Calculated properties

compound, symmetry, case, functional, result
Sr2IrCu, R3m, -, PET-OMat-S (machine-learned potential), shear modulus (VRH average) 19.00 GPa; Hill-averaged Young's modulus 48.58 GPa; second-order elastic constant C11 82.08 GPa; second-order elastic constant C12 34.23 GPa; second-order elastic constant C13 13.75 GPa; second-order elastic constant C33 54.89 GPa
γ-TiAl, -, -, hybrid DFT (HSE06), N(E) within ~0.2 eV of EF 0.552 states/eV per atom; average electron speed at the Fermi level 5.438 10⁵ m/s
rhombohedral SnS2, #166, lattice fixed to that of SnSe2, r²SCAN+D3(BJ), second-order elastic constant C33 3.01 GPa; second-order elastic constant C44 5.25 GPa; Poisson's ratio from the Hill-averaged bulk and shear moduli 0.132
hexagonal TiCr6Ge6, #191, -, DFT (PBEsol), N(E) within ~0.4 eV of EF 0.909 states/eV per atom